DFT results

Within an optimally tuned hybrid with spin-orbit coupling, trigonal SnPbBaTeSe2 (P3m1) is found to have a calculated electronic band gap of 1.08 eV.

Within DFT (r2SCAN), the rhombohedral MoLiO3(10-11) surface (R3c) is found to have a NH3 adsorption energy ΔE_ads in the molecular state from r2SCAN of -1.05 eV.

tetragonal Bi2Fe (I4/mcm) was studied in DFT (r2SCAN), where its rigidity modulus equals 19 GPa and its Young's modulus (Y) equals 52 GPa.

Within DFT (r2SCAN), WIr4Tl (I4/mmm) is found to have a magnetization M of 0.00 μ_B/atom.

rhombohedral MgBa2B6O12 (R-3) was studied in DFT (r2SCAN), where its formation energy from the elements equals -2.87 eV per atom.

Within hybrid DFT (HSE06), tetragonal AlIn4SbAs4 (I-4) is found to have a magnetization M of 0.00 μ_B/atom.

Within r2SCAN+U, orthorhombic Mn3Mg10O16 (Pmmm) is found to have a rigidity modulus of 101 GPa and a Young's modulus (Y) of 245 GPa.

Within DD-r2SCANH with spin-orbit coupling, PbSiO4 (I41/amd) is found to have a calculated electronic band gap of 2.64 eV.

Bi5Nb3O16 (P2) was studied in hybrid DFT (HSE06), where its calculated electronic band gap equals 2.82 eV.

Within DFT (r2SCAN), orthorhombic HfLuCaBa3Li3O9 (C222_1) is found to have a magnetization M of 0.00 μ_B/atom.

tetragonal AgMg3La8Si8 (P4/m) was studied in DFT (r2SCAN), where its average volume per atom equals 25.4 Å³/atom.

rhombohedral Pb2BaAs2 (R-3m) was studied in rev-vdW-DF2, where its calculated monolayer Eg,dir − Eg equals 0.00 eV, its depth of the highest occupied state below the vacuum level in an isolated layer equals 3.94 eV, its vacuum level offset ΔE_vac between the two sides of an isolated layer equals 0.00 eV, its calculated bandgap difference ΔEg (isolated layer minus bulk crystal) equals 0.54 eV and its net sheet magnetisation of a free-standing layer equals 0 μB per nm².

monoclinic ZrO2 (P2_1/c) was studied in DFT (r2SCAN), where its formation energy from the elements equals -3.75 eV per atom. In experiments on it, the formation enthalpy is -1100.6 kJ/mol (baddeleyite).

Sr2(CN2)F2 (Cmce) was studied in r2SCAN+rVV10, where its average volume per atom equals 14.7 Å³/atom.

cubic Nb4MgO8 (F-43m) was studied in DFT (r2SCAN), where its average volume per atom equals 12.1 Å³/atom.

Within r2SCAN+rVV10, Ra5PS3 (P2/m) is found to have a formation energy from the elements of -1.80 eV per atom.

Within hybrid DFT (HSE06), B7O2N5F2 (P21) is found to have a calculated smallest valence-to-conduction band separation at the same k-point of 6.18 eV.

Within HSE06 with spin-orbit coupling where it matters, at 300 K, chalcopyrite CuBSe2 is found to have a hole density-of-states effective mass (HSE06) of 0.52 m_e.

Within DFT (r2SCAN), hexagonal WTi3C4 (P6_3/mmc) is found to have a magnetization M of 0.00 μ_B/atom.

trigonal Ti9C2O4 (P-3c1) was studied in DFT (r2SCAN), where its volumetric mass density equals 5.06 g/cm3, its decomposition energy (negative if stable) equals 66 meV/atom, its cohesion energy equals 6.39 eV per atom and its density of states at the Fermi level equals 0.45 per eV per atom.

cubic SnOs2Ti3O (Fd-3m) was studied in DFT (r2SCAN), where its formation energy from the elements equals -0.97 eV per atom.

monoclinic TiCdAg2O4 (P2/c) was studied in hybrid DFT (HSE06), where its calculated electronic band gap equals 2.62 eV.

rhombohedral ScGeTe3 (R-3) was studied in r2SCAN+rVV10, where its average volume per atom equals 31.0 Å³/atom.

Within hybrid DFT (HSE06), Na2ScGaSe4 (P2/m) (elements: metals) is found to have a minimum anti-site pair energy of 1.08 eV.